{"formula": "W substituting for Cu at the Σ5 (310)[001] symmetric tilt grain boundary in θ-CuAl2", "case": "1.1 solute atoms per nm²", "xc": "RPBE", "remark": "not checked against measurements; may include another fault beside the boundary", "most-stable-site segregation energy, bulk CuAl2 same-site reference, negative when bound [eV]": -0.19}